DFT results

4-atom aluminum cluster supported on monolayer SnS2 in the 1T phase, most stable configuration found, no reaction with the surface
functional: r2SCAN+rVV10
remark: this method missed its lab check; rests on an intact structure that is metastable against reacting with the surface; the flat form isn't level
formation energy per atom relative to the bulk metal: 0.69 eV
E_b/n relative to isolated gas-phase atoms (positive = bound): 3.05 eV
fragmentation energy into adsorbed clusters of 2 and 2 atoms: 2.17 eV